When LuIn4 (P21/m) is calculated with GGA-PBEsol, the average distance from the Lu site to its 12 nearest neighbors is 3.224 Å.